Calculated properties

## tetragonal AlCo2Hf2 (space group P4/mbm)
DFT-r2SCAN results
formation energy from the elements: -0.37 eV atom⁻¹

## orthorhombic Zr2HfC (space group Fddd)
DFT-r2SCAN results
formation energy from the elements: -0.45 eV atom⁻¹